First-principles data

Crystal & Symmetry & Method & Unscreened intraband plasma energy [eV] & Minimum unscreened ħω_p over polarizations [eV] & Lowest bulk plasmon energy [eV] & Plasmonic quality factor −ε_1/ε_2 at 633 nm & Total solar absorptance of an opaque surface [%] & Visible light transmittance of a 10 nm film [%] \\
\hline
Sr₂Pt₂In₃ & C2/m & r2SCAN meta-GGA & 4.02 & 3.07 & 11.32 & 0.28 & 41 & 29 \\